Computed values

With r2SCAN+D3(BJ)-ATM, we obtain for a Sb dopant on a Te site (SbTe) in Y2Se2Te in Immm (1 of 7 replaced) a net spin magnetisation per cell of 1 Bohr magnetons and a max. atomic spin moment m_s of 0.495 Bohr magnetons.
Calculations on a S dopant on a Br site (SBr) in Ba2HgO2Br2 in C2/m (1 of 8 replaced) with AM05 yield a net spin magnetisation per cell of 0.999 Bohr magnetons and a max. atomic spin moment m_s of 0.417 Bohr magnetons.
With LDA, we obtain for a Hg dopant on an Ag site (HgAg) in AgC4N3 in Ima2 (1 of 4 replaced) (remark: doubtful) a net spin magnetisation per cell of 0.313 Bohr magnetons and a max. atomic spin moment m_s of 0.163 Bohr magnetons.
Calculations on a Pb dopant on a Fe site (PbFe) in K2TlFeO4 in I-4 (1 of 4 replaced) with LAK (remark: not the ground state) yield a net spin magnetisation per cell of 14.07 Bohr magnetons and a max. atomic spin moment m_s of 3.987 Bohr magnetons.